According to PBEsol, the band of the O-H stretch of hydrogen-bonded OH bonded to Hf and Si (one mode per cell) at the reacting site before the step O-HfCl3* + glycol → O-HfCl2(OCH2CH2OH)* + HCl (earlier: HfCl4 binds at O-H and loses Cl as HCl) on α-cristobalite SiO2(101) with 4.9 single silanols per nm² (1.6 nm² cell) has a bond length averaged over the stretching bonds of 0.998 Å.
At the PBEsol level, P impurity at the coincidence interface of (110)-oriented Mo and (0001)-oriented Ti (one solute atom per 1.05 nm², matched at 15:14 surface cells, rotated by 0.4°, Ti strained by 1.4% and -0.6%) (remark: the same calculation in r2SCAN missed its lab check; an idealized interface, with no sites tried inside the Ti; the partner has distorted) shows a Rice-Wang change in work of separation per solute atom, solute on the Ti fracture surface (negative if embrittling) of 0.69 eV.
At the rev-vdW-DF2 level, EtCpH adsorbed on Ni/Si-terminated NiSi(111) precovered with 1.9 (EtCp) per nm² (1.54 nm² cell, EtCpH: 1-ethylcyclopentadiene) (remark: this method missed its lab check on clean surfaces; the clean surface's cell may differ in width) shows a change in adsorption energy relative to the clean surface (positive = weaker binding) of 0.29 eV.
At the r2SCAN level, an O atom (bonded to 3 In; 2.82 Å from the defect) at an O vacancy holding one H (charge +1; as H on metal; the missing O was bonded to 4 In; nearest metals In at 2.0 Å, In at 2.2 Å, In at 2.4 Å, In at 2.6 Å and In at 3.3 Å) in amorphous InGaO_x (In/Ga = 3/1) (remark: not checked against measurements; a learned potential made the glass; without the cell's charged background, about 0.2 eV higher per unit of positive charge; with the core hole its sign may differ) shows an initial-state O 1s binding energy relative to the average for oxygen in the defect-free film of 0.50 eV and an O 1s binding energy shift in the initial-state approximation, relative to the same atom without the defect of 0.29 eV.
At the r2SCAN-D4//ωB97X-D3(BJ) level, the product complex of the gas-phase protolysis Ru(Me-amd)2(CO)2 + HCl → Ru(Me-amd)Cl(CO)2 + HMe-amd (singlet; HMe-amd: N,N'-dimethylacetamidine, Me-amd: N,N'-dimethylacetamidinate) (remark: not checked against measurements) shows a H(298 K) − ΣH(free reactants, 298 K) of -119.3 kJ/mol.
At the r2SCAN level, an O atom (bonded to 2 Ga and 1 Zn; 2.46 Å from the defect) at interstitial H (charge -1; as H on metal; nearest metals Zn at 1.6 Å, Ga at 1.7 Å, Zn at 3.0 Å, Ga at 3.2 Å and In at 3.3 Å) in a-InGaZnO4 obtained at a quenching rate of 3 K ps⁻¹ (remark: not checked against measurements; a learned potential made the glass; usually not the lowest form at this charge; without the cell's charged background, about 0.2 eV higher per unit of positive charge; with the core hole its sign may differ) shows an initial-state O 1s binding energy relative to the average for oxygen in the defect-free film of -0.20 eV and an O 1s binding energy shift in the initial-state approximation, relative to the same atom without the defect of -0.24 eV.
At the DD-PBE0 on HSE06 geometries level, an interstitial Ti atom (Ti_i) in diamond-cubic Ge (Fd-3m, cubic) (at the measured lattice, charge +2, spin 1, about C3v symmetry, nucleus: Ge with 4 Ge at 2.44 to 2.45 Å, 5.02 Å from the atom with the most spin, mean of 3 alike) shows a Voronoi spin population of the atom of 0.007 electrons.
According to PBEsol on HSE06 geometries, the C-C pair (CN–CN) in wurtzite AlN (charge -1, spin 1/2, about Cs symmetry, nucleus: N with 4 Al at 1.88 to 1.92 Å, 3.08 Å from the atom with the most spin, mean of 2 alike) has an isotropic ¹⁴N hfcc of 3.31 MHz, a nitrogen-14 anisotropic hyperfine parameter (A∥ − a)/2 of 1.39 MHz, a ¹⁴N nuclear quadrupole coupling constant of -0.07 MHz and a Voronoi spin population of the atom of 0.027 electrons.
According to RPBE//r2SCAN+rVV10, the reaction Si2H6(g) → SiH3* + SiH3* (dissociative adsorption; SiH3 goes to the Sb atom and SiH3 to the Ga atom) at two bonded surface atoms (bare Ga and bare Sb) on clean GaSb (110) facet (1.58 nm² cell) (remark: r2SCAN+rVV10 missed its lab check on barriers) has a forward reaction barrier from the adsorbed state of 1.39 eV, an energy of the transition state above the separated reactants of 1.64 eV, a reverse barrier of 1.64 eV and an effective energy barrier (largest climb from any state to any later state on the path) of 1.64 eV.
According to r2SCAN, Al3Sc (Pm-3m, cubic) (L12 structure, under a constant hydrostatic tension of 2 GPa, in tension along [100], other stresses relaxed, stress and strain counted from the hydrostatic state) has a ρv² of the slowest elastic wave at 10% elongation of 11.2 GPa.
According to r2SCAN, carbon trapped by the vanadium vacancy in V2N (P-31m, trigonal) (C next to 6 V, host N displaced off the lattice sites, including the vacancy's formation, C taken from CH4 with release of H2, removed V referred to the pure element) (remark: not checked against measurements; a site further from the vacancy may bind it more) has a solution energy without ZPE correction of 3.99 eV and a solution energy E_sol including zero-point energy of 3.45 eV.
At the harmonic transition-state theory on r2SCAN+rVV10//rev-vdW-DF2 level, the elementary step Al(N(CH3)2)(C5H4Et)* -> Al(C5H4Et)* + N(CH3)2* over Al/Ir-terminated IrAl(110) (remark: the same calculation in rev-vdW-DF2 missed its lab check on barriers; an adsorbate's ring lies on the surface, and has nearly left its metal; the barrier may be far too high, as the path may not begin at the reactant's lowest pose) shows a log10(k1/s⁻¹), forward step, T = 200 °C of -0.7, a log10(k1/s⁻¹), forward step, T = 300 °C of 1.7 and a log10(k1/s⁻¹), forward step, T = 400 °C of 3.4.
According to r2SCAN+rVV10, a free-standing (101) film of 8 cation layers cut from polar orthorhombic (Pca21) Hf0.5Zr0.5O2 (polar axis c, Hf and Zr in alternate planes, with 1 NH3 taken up on each face per 37 Å² cell) (remark: not checked against measurements; the bare film is only metastable; it may have no barrier to the lower form; sensitive to the arrangement of H; only metastable) has a change in ionization potential relative to the bare film (from the bulk VBM, averaged over both surfaces) of -0.18 eV.
According to CCSD(T)//ωB97X-D3(BJ), electron-attachment-induced NiPr2 loss from gas-phase AsH2(NiPr2) giving AsH2⁻ (remark: not checked against measurements) has a thermochemical onset at 0 K of 0.96 eV.
According to r2SCAN+rVV10, Gd-doped wurtzite GaN with Gd on 33.3% of cation sites ((0001) film at -3% biaxial strain, one quasi-random Ga32Gd16N48 cell, uniform polarization reversal through the layered hexagonal structure) (remark: not checked against measurements) has a ferroelectric switching barrier of 431.3 meV per formula unit and an energy of the switched state referenced to the as-built state, dopants staying on the same sites of 5.4 meV per formula unit.
According to HSE06 ΔSCF on r2SCAN+rVV10 geometries, a C atom (bonded to 2 C and N) of intact adsorbed aniline on bare zinc-blende ZnS(110) (coverage 0.82 per nm²) (remark: its lab check passed, but had no case like this) has an EB(C 1s) (adsorbate-free surface E_vac = 0, calibrated to one experimental line) of 291.42 eV.
At the B3LYP-D4/C-PCM level, the intermediate in the aqueous cleavage of the Si-O bond of Si(CH3)2(OH)-OSiH3 (a cluster model of a low-k organosilicate) by water (helped by NH3) (3 further explicit waters, etchant at 1 mol/L, associative path; at this point: adduct) shows a d(Si–O) for the bond to the leaving group of 1.952 Å.
According to PBEsol, the band of the symmetric C-H stretch of CH3 bonded to Si (one mode per cell) at the reacting site after the step SiHMe3 → SiMe3* + H* on uncovered (0001) face of ruthenium (1.0 nm² cell) (remark: not checked against measurements; the product may have lower forms) has an infrared intensity per cell for polarization perpendicular to the surface of 6.5 km/mol.
At the r2SCAN ΔSCF on r2SCAN+rVV10 geometries level, a Si atom (in I2Si; bonded to 2 I, and to Co and Si of the surface) of reacted SiI4 (split into I2Si (on Co and Si) and 2 × I (on Co and Si)) on pristine CoSi2(111) terminated by a complete Si–Co–Si triple layer (coverage 0.91 per nm²) (remark: not checked against measurements; other products may be lower) shows a shift in Si 2p3/2 core ionisation energy (binding energy plus adsorbate-free surface work function) relative to silicon attached to 4 I in SiI4 gas of -3.38 eV, a Si 2p3/2 binding-energy shift excluding final-state relaxation, with the pre-adsorption surface work function added (reference: Si bonded to 4 I in gas-phase SiI4) of -0.73 eV and a final-state (FS) term of the Si 2p3/2 CLS (ref. Si bound to 4 I in SiI4 gas, adsorbate-free surface WF added) of -2.65 eV.
At the transition-state theory on ωB97M-V//r2SCAN+rVV10 level, the reaction O-H* + O-Ti(OtBu)3* → (O)2Ti(OtBu)2* + tBuOH (later ligand exchange; following O-H* + Ti(OtBu)4 → O-Ti(OtBu)3* + tBuOH; the grafted Ti is bonded to one O and one OH of the surface) on hydroxylated anatase TiO2(001), with 4.7 terminal OH per nm² (1.28 nm² cell) (remark: r2SCAN+rVV10 missed its lab check on barriers; the products lie above the transition state) shows a log10(k/s⁻¹) at 100 °C of 11.1, a log10(k/s⁻¹) at 200 °C of 11.5, a log10(k/s⁻¹) at 300 °C of 11.7 and a log10(k/s⁻¹) at 400 °C of 11.9.
According to HSE06, the S-N pair (SO–NO) in wurtzite ZnO (P63mc, hexagonal) (charge 0, spin 1/2, about Cs symmetry, nucleus: Zn with 3 O at 1.96 to 1.99 Å and 1 N at 1.97 Å, 1.97 Å from the atom with the most spin, mean of 2 alike) (remark: the isotropic part lacks core polarization) has a principal component of A(⁶⁷Zn) with the smallest absolute value of 4.11 MHz, a ⁶⁷Zn principal hyperfine coupling constant (intermediate in magnitude) of -7.80 MHz and a largest-magnitude principal value of the ⁶⁷Zn hyperfine tensor of -10.8 MHz.
At the r2SCAN on r2SCAN+rVV10 geometries level, a surface Zr atom (bonded to 6 O, and to Br of the adsorbate; 0.8 Å below the adsorbate-free surface's top heavy atom) beside reacted Br2 (split into Br (on Zr) and Br (on O and Zr)) on clean (-111)-oriented monoclinic ZrO2 surface (coverage 0.75 per nm²) (remark: other products may be lower) shows a ground-state Bader charge of Zr of 2.64 e and a Bader charge on Zr in the core-hole state, including the charge of the hole of 2.67 e.
At the optB88-vdW//rev-vdW-DF2 level, the splitting of surface-bound SiH4 into adsorbed SiH3 and one hydrogen adatom on the silicon-terminated (10-12) face of NbSi2 precovered with 5.2 iodine atoms per square nanometer (1.53 nm² cell) (remark: the same calculation in rev-vdW-DF2 missed its lab check on clean surfaces' barriers; the layer rearranges into a higher form than its reference, and a lower one may exist; the surface itself rearranges) shows an activation energy from the adsorbed reactant of 0.27 eV.
According to r2SCAN+rVV10, the reaction O-H* + Si2Cl6 → O-Si(SiCl3)Cl2* + HCl (first ligand exchange; SiCl3 = trichlorosilyl) on a-HfO2 (6.7 OH/nm²) (1.19 nm² cell) (remark: not checked against measurements; one patch of a glass that a learned potential made; other bonds change too) has an energy of reaction ΔEr (reactants and products both separated) of -0.91 eV, a relative energy of the adsorbed product state before desorption (separated reactants = 0) of -1.15 eV and a ΔE for desorption of the volatile product of 0.24 eV.
According to harmonic transition-state theory on RPBE//rev-vdW-DF2, CH3CH2I* dissociation to CH2CH2I* + H* on PF3/Rh(111) with 3.0 PF3 species/nm² (1.01 nm² cell) (remark: any barrier to entering the layer is left out; further bonds break past the saddle) has a log10 of the reactive uptake coefficient at 300 °C, excluding site blocking by the layer of -13.7.
According to HSE06-D3(BJ)//r2SCAN+rVV10, the reaction Sn* + 4 F* + PEt3(g) → Sn vacancy + SnF4(PEt3)(g) at a top Sn atom (originally bonded to 6 F) on SnF4(001) facet (1.65 nm² cell) (remark: not checked against measurements) has a net reaction energy per atom removed of 2.41 eV.
According to LAK on r2SCAN geometries, an O atom (bonded to 4 Zn at 1.89 to 2.18 Å) in amorphous GaZnO_x (Ga/Zn = 1/5) (defect-free, quenched sample 4) (remark: such values missed their lab check; a learned potential made the glass) has an electric quadrupole coupling constant C_Q of the O-17 nucleus of 2.25 MHz.
According to TASK on r2SCAN geometries, wz-CdS (P6_3mc) with 2.78% Br substitution on the S sublattice, 5.5×10²⁰ cm⁻³ (periodic array of neutral dopants, at the undoped r2SCAN+rVV10 lattice, no spin-orbit coupling) (remark: the same calculation in HSE06 missed its lab check) has a calculated band gap change of the undoped host at the same electron concentration in a jellium background of -0.049 eV, a shift of the absorption edge to higher energy in the dopant-free host with the same number of extra electrons in jellium of 0.926 eV, a Drude effective mass of the pure host with as many conduction electrons on a homogeneous positive background of 0.394 m_0 and an intraband plasma frequency of the pure host at equal electron doping with a homogeneous neutralizing background of 1.39 eV.
At the HSE06 at r2SCAN's lattice level, the vacancy-Li pair (VSe–LiZn) in sphalerite ZnSe (charge -1, C3v symmetry) (remark: the structure may be metastable in r2SCAN) shows a Li–Se separation averaged over 3 neighbours of the defect's lithium atom (64-site supercell, single-k-point sampling) of 2.449 Å.
At the r2SCAN+rVV10 level, a gain peak (mostly the O-H stretch of weakly hydrogen-bonded OH bonded to three Mg) in the infrared difference spectrum (after less before, reacting groups only, field normal to the surface, 20 cm-1 line width) of the step O-H* + Hf(NMe2)4 → O-Hf(NMe2)3* + HNMe2 on hydroxylated MgO(111), bridging OH density 13.1/nm² (0.9 nm² cell) (remark: not checked against measurements; the product may have lower forms) shows an IR intensity gain per cell, expressed as a single line of equal peak height of 36 km/mol.
According to spin-polarized r2SCAN+rVV10 on geometries relaxed without spin, a shorted capacitor of wurtzite Al0.67Sc0.33N (0001) on Pt(111) and under Zr-ended ZrN(111) (8 cation planes thick, ordered alloy with zigzag chains of the rarer cation, fcc Pt and rock-salt ZrN strained to fit the film, abrupt single-domain model, polarized away from the top interface) (remark: the same calculation in HSE06 missed its lab check) has a φBn at the interface where P points from the electrode into the film of 0.99 eV, an electron injection barrier at the electrode to which the polarization points of 2.26 eV, a p-type Schottky barrier with polarisation pointing away from the interface of 2.40 eV and a hole injection barrier at the electrode to which the polarization points of 1.14 eV.
At the LAK on r2SCAN geometries level, an O atom (bonded to 2 Ga and 1 Zn; 3.61 Å from the defect) at an O vacancy (charge 0; the missing O was bonded to 2 Ga and 1 Zn; nearest metals Ga at 1.4 Å, Ga at 1.7 Å, Zn at 2.3 Å, Ga at 3.1 Å and Ga at 3.1 Å) in amorphous GaZnO_x (Ga/Zn = 2/1) (remark: such values missed their lab check; a learned potential made the glass) shows an electric quadrupole coupling constant C_Q of the O-17 nucleus of 5.19 MHz.